First-principles data

r2SCAN+rVV10 gives C<sub>6</sub>H<sub>16</sub>Cl<sub>2</sub>P<sub>2</sub>Sn (space group P-1, No. 2) an energy offset between the first and second valence bands of 0.01 eV.
r2SCAN predicts that TaCoSi (space group P21/m) has a Fermi-level DOS including spin-orbit effects of 0.33 per eV per atom and an atomisation energy per atom including spin-orbit effects of 6.23 eV/atom.